Formula & Symmetry & Functional & Remark & Lowest optical phonon frequency at Γ (imaginary shown as negative) [cm⁻¹] \\
\hline
MgMnCuPt & F-43m & HSE & not the ground state & 100.9 \\